Computed values

We ran r2SCAN on ScZrCu in I4mm, no. 107 and found that its C_abs/V of a small sphere in water (400–700 nm) is 19 μm²/μm³ and its C_abs/V of a small sphere in water (700–1350 nm) is 5.2 μm²/μm³. We ran r2SCAN on Sr2ZnReO6 in I4/m, no. 87 and found that its C_abs/V of a small sphere in water (400–700 nm) is 1.2 μm²/μm³ and its C_abs/V of a small sphere in water (700–1350 nm) is 0.20 μm²/μm³.